{"compound": "Fe3Si", "space_group": "Fm-3m", "system": "-2.4% uniaxial strain along [110]", "method": "DFT (PBEsol)", "density of states within about 0.2 eV of the Fermi level [states/eV per atom]": 0.945, "mean Fermi velocity [10⁵ m/s]": 1.967, "spin polarisation near the Fermi level [%]": 20.13, "largest spin moment on one atom [μB]": 2.462, "energy relative to the unstrained cell [meV/atom]": 6.024, "uniaxial stress, positive in tension [GPa]": -7.319, "experiment": "unstrained Fe3Si (Cu2MnAl type, Fm-3m): ordered moment = 2.15 μB (for Fe, Fe II site)"}
{"compound": "MgAlIn2", "space_group": "#119", "system": "ε_biax = -3% in the (001) plane", "method": "TM", "density of states within about 0.2 eV of the Fermi level [states/eV per atom]": 0.393, "mean Fermi velocity [10⁵ m/s]": 13.10, "mean in-plane stress, positive in tension [GPa]": -1.471}
{"compound": "AgCu2I4", "space_group": "P-42m", "system": "-1.2% biaxial strain in the (001) plane", "method": "mTASK", "remark": "doubtful: the average over energy may be far from the value at the Fermi level itself, and can even change the other way", "density of states within about 0.2 eV of the Fermi level [states/eV per atom]": 0.777}
{"compound": "D0a NbNi3", "method": "v2-sregTM", "density of states within about 0.2 eV of the Fermi level [states/eV per atom]": 0.653}
{"compound": "Ni2AgGa2", "space_group": "#164", "system": "in the Pt2AgGa2 lattice", "method": "LAK", "density of states within about 0.2 eV of the Fermi level [states/eV per atom]": 0.534}
{"compound": "In2NAs", "space_group": "P-4m2", "method": "AM05", "density of states within about 0.2 eV of the Fermi level [states/eV per atom]": 0.175, "mean Fermi velocity [10⁵ m/s]": 2.734}
{"compound": "SrCuBi", "space_group": "#187", "method": "rMS-RPBEl", "density of states within about 0.2 eV of the Fermi level [states/eV per atom]": 0.256, "mean Fermi velocity [10⁵ m/s]": 3.868}
{"compound": "Nb5Cu", "space_group": "#65", "method": "DFT-LDA", "density of states within about 0.2 eV of the Fermi level [states/eV per atom]": 1.087}
{"compound": "Sr2Ru4Si3Ge", "space_group": "#38", "method": "optB86b-vdW", "density of states within about 0.2 eV of the Fermi level [states/eV per atom]": 0.389}
{"compound": "RuRhCdSn", "space_group": "#216", "system": "in the RuRhZnSn lattice", "method": "r²SCAN+rVV10", "density of states within about 0.2 eV of the Fermi level [states/eV per atom]": 0.290, "mean Fermi velocity [10⁵ m/s]": 7.722}
{"compound": "ordered Ti2Se0.5S0.5", "space_group": "#187", "system": "in the Hf4SeS lattice", "method": "PBEsol+SOC", "remark": "doubtful: the average over energy may be far from the value at the Fermi level itself, and can even change the other way", "density of states within about 0.2 eV of the Fermi level [states/eV per atom]": 0.957}
{"compound": "C40 tantalum disilicide", "method": "DFT (PBEsol)", "density of states within about 0.2 eV of the Fermi level [states/eV per atom]": 0.340}